Calculated properties

Task: estimate the vdW-DF-cx result for CsRbV2N4 in F-43m.
Answer: bulk modulus 112 GPa

Task: estimate the MACE-MPA-0 (machine-learned potential) result for Ba3SrIr2O9 in P-3m1.
Answer: bulk modulus 79 GPa